r2SCAN+U+rVV10 run on Cr₂CoBr₆ (Pnnm, orthorhombic) finished: ρ = 4.56 g cm⁻³
r2SCAN+U run on SrMnO3 (Pnma) finished: largest atomic magnetic moment = 2.54 Bohr magnetons, magnetisation μ_0M = 0.00 T, energetic preference for ferromagnetism over the lowest-lying alternative ordering = -93 meV per magnetic atom; vs experiment: SrMnO3 (cubic perovskite, Pm-3m): ordered moment 2.6 μB (for Mn)
TASK run on BiAuCs₂ (Cmcm, orthorhombic) finished: calculated TASK band gap indirectness (E_dir − E_g) = 0.12 eV
HSE06 run on Hf₃Ba₄S₁₀ (I4/mmm, tetragonal) finished: calculated direct band gap = 1.83 eV
r2SCAN run on Ru2TaSb (I4/mmm), along: 0 0 1 finished: tensile strain at maximum stress = 48 %
r2SCAN run on Ni₅MgP₃ (Cmcm, orthorhombic) finished: calculated VBM–CBM gap = 0.00 eV
r2SCAN+D4 run on ordered PBr₀.₅Cl₃.₅ (P1, triclinic) finished: formation energy from the elements = -0.73 eV atom⁻¹
HSE06 run on AuKTe₂ (C2/m, monoclinic) finished: calculated VBM–CBM gap = 0.81 eV
r2SCAN run on SrLiN₂ (Pnma, orthorhombic) (remark: the magnetic order is undecided) finished: largest atomic magnetic moment = 0.24 Bohr magnetons, magnetisation μ_0M = 0.20 T, magnitude of the spin polarisation P at the Fermi energy = 50 %, energetic preference for ferromagnetism over the lowest-lying alternative ordering = 0.0 meV per magnetic atom
r2SCAN run on AlPO₄ (I-4, tetragonal) finished: ρ = 2.20 g cm⁻³, energy relative to competing phases = 7 meV atom⁻¹, atomization energy per atom = 5.91 eV atom⁻¹; vs experiment: AlPO4 (phase not stated): density 2.56 g/cm³ (296 K)
r2SCAN run on TcEuB₄ (Cmmm, orthorhombic) finished: largest atomic magnetic moment = 6.42 Bohr magnetons, magnetisation μ_0M = 1.21 T, magnitude of the spin polarisation P at the Fermi energy = 75 %, energetic preference for ferromagnetism over the lowest-lying alternative ordering = 17 meV per magnetic atom
PBE run on CuLaAs (P6₃/mmc, hexagonal) finished: ρ = 7.08 g cm⁻³, energy relative to competing phases = 108 meV atom⁻¹, atomization energy per atom = 4.51 eV atom⁻¹, D(E_F) = 0.94 per eV per atom
HSE06 run on Ba2HoTaO6 (I4/m) (remark: 4f levels left out) finished: calculated direct band gap = 5.09 eV
rev-vdW-DF2 run on GaHgCl₄ (C2/m, monoclinic) finished: ρ = 3.79 g cm⁻³, energy relative to competing phases = 27 meV atom⁻¹
r2SCAN run on AlCdKAs₂ (I-4m2, tetragonal) finished: magnetization M = 0.00 Bohr magnetons per atom
r2SCAN run on CdAu₄Ca₃ (Im-3m, cubic) finished: ρ = 9.46 g cm⁻³, energy relative to competing phases = 99 meV atom⁻¹, atomization energy per atom = 3.28 eV atom⁻¹, D(E_F) = 0.58 per eV per atom